With r2SCAN meta-GGA, we obtain for VCoSi on ZnO(10-10) an interfacial energy γ of 2.07 J m-2.

With r2SCAN meta-GGA, we obtain for Pt2Si on β-Ga2O3(100) an interfacial energy γ of 0.40 J m-2.